Calculated properties

With TM, we obtain for an arsenic-on-bismuth substitution in Pt<sub>5</sub>GaBi [P4/mmm, No. 123] (1 out of 4) a D(E) averaged from about 0.4 eV below to about 0.4 eV above E<sub>F</sub> of 0.351 states/eV per atom.
Calculations on an antimony-on-bismuth substitution (5-fold site) in AuSnBi<sub>2</sub> [P4/nmm, No. 129] (1 out of 16) with WC yield a D(E) averaged from about 0.4 eV below to about 0.4 eV above E<sub>F</sub> of 0.554 states/eV per atom.
With HSE06, we obtain for TaVPd6 [P4/mmm] a D(E) averaged from about 0.4 eV below to about 0.4 eV above E<sub>F</sub> of 0.189 states/eV per atom and a largest local spin magnetic moment μ<sub>spin</sub> of 2.262 μB.
Calculations on Ti10SiGe [C2/m] with r²SCAN yield a D(E) averaged from about 0.4 eV below to about 0.4 eV above E<sub>F</sub> of 1.139 states/eV per atom and an alloy formation enthalpy from the Cmmm parent compounds Ti<sub>5</sub>Si and Ti<sub>5</sub>Ge of 0.886 meV per atom.
With r²SCAN+SOC, we obtain for Y<sub>5</sub>SbBi<sub>4</sub> [Immm, No. 71] a D(E) averaged from about 0.4 eV below to about 0.4 eV above E<sub>F</sub> of 0.159 states/eV per atom.
Calculations on neutral antisite antimony on the phosphorus sublattice in ordered LaNiSb<sub>0.5</sub>P<sub>0.5</sub> [P-6m2, No. 187] (simulation box of 24 atoms) with HSE06 yield a D(E) averaged from about 0.4 eV below to about 0.4 eV above E<sub>F</sub> of 0.343 states/eV per atom.
With PBEsol, we obtain for A15 Nb<sub>3</sub>Ge a D(E) averaged from about 0.4 eV below to about 0.4 eV above E<sub>F</sub> of 1.103 states/eV per atom.
With optB88-vdW, we obtain for an arsenic-on-sulfur substitution in 2H-NbS<sub>2</sub> [P6<sub>3</sub>/mmc, No. 194] (1 out of 16) (remark: doubtful: the cells may differ in a second way, such as a distortion that only some of them made, so their differences needn't come from the stated change) a D(E) averaged from about 0.4 eV below to about 0.4 eV above E<sub>F</sub> of 0.628 states/eV per atom.
With r²SCAN, we obtain for a neutral Te vacancy (site 1 of 2) in La8SbP3Te4 [R-3m] (32-atom cell) a D(E) averaged from about 0.4 eV below to about 0.4 eV above E<sub>F</sub> of 0.480 states/eV per atom.
Calculations on a zirconium-on-hafnium substitution in Hf<sub>2</sub>MoPt [Fm-3m, No. 225] (Zr doping level: 25%) with r²SCAN yield a D(E) averaged from about 0.4 eV below to about 0.4 eV above E<sub>F</sub> of 0.393 states/eV per atom.
With SOGGA, we obtain for PdTe [R-3m] a D(E) averaged from about 0.4 eV below to about 0.4 eV above E<sub>F</sub> of 0.508 states/eV per atom.
With r²SCAN, we obtain for a neutral oxygen interstitial defect in BaNbAs [P4/nmm, No. 129] (simulation box of 24 atoms) a D(E) averaged from about 0.4 eV below to about 0.4 eV above E<sub>F</sub> of 0.394 states/eV per atom.
Calculations on neutral interstitial antimony in LaPt<sub>3</sub>Sb [I4mm, No. 107] (simulation box of 25 atoms) with optPBE-vdW yield a D(E) averaged from about 0.4 eV below to about 0.4 eV above E<sub>F</sub> of 0.480 states/eV per atom.
Calculations on Pt<sub>4</sub>Ag [I4/m, No. 87] with r²SCAN yield a D(E) averaged from about 0.4 eV below to about 0.4 eV above E<sub>F</sub> of 1.034 states/eV per atom, a G<sub>Hill</sub> of 51.42 GPa, a Young's modulus (Voigt–Reuss–Hill average) of 143.3 GPa, a C<sub>11</sub> of 272.4 GPa, a C<sub>12</sub> of 168.3 GPa and a C<sub>13</sub> of 221.6 GPa.
Calculations on an aluminum-on-niobium substitution in Zr<sub>3</sub>NbTe<sub>8</sub> [R-3m, No. 166] (1 out of 4) with rVV10 yield a D(E) averaged from about 0.4 eV below to about 0.4 eV above E<sub>F</sub> of 0.477 states/eV per atom.
Calculations on ordered Ge<sub>0.125</sub>Si<sub>0.875</sub> [R-3m, No. 166] (+0.8% biaxial strain in the (0001) plane ({111} of the parent cubic lattice)) with mBEEF yield a D(E) averaged from about 0.4 eV below to about 0.4 eV above E<sub>F</sub> of 0.469 states/eV per atom.
Calculations on WAl<sub>12</sub> [Im-3, No. 204] with HSE06 yield a D(E) averaged from about 0.4 eV below to about 0.4 eV above E<sub>F</sub> of 0.268 states/eV per atom.
Calculations on a neutral hydrogen interstitial defect in Pt<sub>4</sub>Pd<sub>4</sub>Bi [I4/mmm, No. 139] (simulation box of 27 atoms) with LDA yield a D(E) averaged from about 0.4 eV below to about 0.4 eV above E<sub>F</sub> of 0.965 states/eV per atom.
With r²SCAN, we obtain for neutral antisite sulfur on the carbon sublattice in Zr<sub>4</sub>InC<sub>2</sub>S [P-6m2, No. 187] (simulation box of 32 atoms) a D(E) averaged from about 0.4 eV below to about 0.4 eV above E<sub>F</sub> of 0.273 states/eV per atom.
With r²SCAN+D3(BJ), we obtain for As<sub>9</sub>Se<sub>2</sub>S<sub>4</sub> [P-1, No. 2] (remark: doubtful: the cells may differ in a second way, such as a distortion that only some of them made, so their differences needn't come from the stated change) a D(E) averaged from about 0.4 eV below to about 0.4 eV above E<sub>F</sub> of 0.406 states/eV per atom and an alloy formation enthalpy from the R-3m parent compounds As<sub>3</sub>Se<sub>2</sub> and As<sub>3</sub>S<sub>2</sub> of -4.930 meV per atom.
With PBEsol, we obtain for CrTaC2 [R-3m] a D(E) averaged from about 0.4 eV below to about 0.4 eV above E<sub>F</sub> of 0.571 states/eV per atom, a spin polarization ratio near the Fermi energy of 36.17 % and a largest local spin magnetic moment μ<sub>spin</sub> of 1.514 μB.
With LDA, we obtain for CoPtNi<sub>2</sub>Al<sub>4</sub> [I4/mmm, No. 139] a D(E) averaged from about 0.4 eV below to about 0.4 eV above E<sub>F</sub> of 0.562 states/eV per atom, a spin polarization ratio near the Fermi energy of -0.38 % and a largest local spin magnetic moment μ<sub>spin</sub> of 0.024 μB.
With HSE06, we obtain for a titanium-on-zirconium substitution in Zr<sub>2</sub>Rh<sub>2</sub>Au [P4/mbm, No. 127] (1 out of 12) a D(E) averaged from about 0.4 eV below to about 0.4 eV above E<sub>F</sub> of 0.503 states/eV per atom.
Calculations on Sc4As2PSe [P4/mmm] with MS1 yield a D(E) averaged from about 0.4 eV below to about 0.4 eV above E<sub>F</sub> of 0.237 states/eV per atom and an alloy formation enthalpy from the Pm-3m parent compounds Sc<sub>4</sub>As<sub>3</sub>Se and Sc<sub>4</sub>P<sub>3</sub>Se of 5.721 meV per atom.
Calculations on a gallium-on-germanium substitution in Sc<sub>3</sub>ZnAl<sub>3</sub>Ge<sub>2</sub> [P31m, No. 157] (1 out of 6) with PBEsol yield a D(E) averaged from about 0.4 eV below to about 0.4 eV above E<sub>F</sub> of 0.490 states/eV per atom.
With PBEsol, we obtain for Hf<sub>3</sub>Ti<sub>4</sub>TaN<sub>8</sub> [R-3m, No. 166] a D(E) averaged from about 0.4 eV below to about 0.4 eV above E<sub>F</sub> of 0.385 states/eV per atom.
With PBEsol+SOC, we obtain for a silicon-on-carbon substitution (6-fold site) in UCrC<sub>2</sub> [Pnma, No. 62] (1 out of 16) a D(E) averaged from about 0.4 eV below to about 0.4 eV above E<sub>F</sub> of 1.096 states/eV per atom.
With HSE06, we obtain for a scandium-on-titanium substitution (site 1 of 2) in ordered TiTa<sub>0.5</sub>Nb<sub>0.5</sub>C<sub>2</sub> [P4mm, No. 99] (1 out of 8) a D(E) averaged from about 0.4 eV below to about 0.4 eV above E<sub>F</sub> of 0.203 states/eV per atom.
Calculations on a cadmium-on-indium substitution in BaAu<sub>2</sub>InBi [I-4m2, No. 119] (1 out of 5) with optB88-vdW yield a D(E) averaged from about 0.4 eV below to about 0.4 eV above E<sub>F</sub> of 0.477 states/eV per atom.
With HSE06, we obtain for a lead-on-tantalum substitution (site 2 of 2) in ordered Ta<sub>0.625</sub>Nb<sub>0.375</sub>C [P4/mmm, No. 123] (1 out of 10) a D(E) averaged from about 0.4 eV below to about 0.4 eV above E<sub>F</sub> of 0.276 states/eV per atom.
With MVS, we obtain for an indium-on-bismuth substitution in NiBiTe [P3m1, No. 156] (1 out of 9) a D(E) averaged from about 0.4 eV below to about 0.4 eV above E<sub>F</sub> of 0.440 states/eV per atom.
With PBEsol, we obtain for a neutral vacant silicon site in Ba<sub>2</sub>PtSi [R3m, No. 160] (simulation box of 28 atoms) a D(E) averaged from about 0.4 eV below to about 0.4 eV above E<sub>F</sub> of 0.804 states/eV per atom.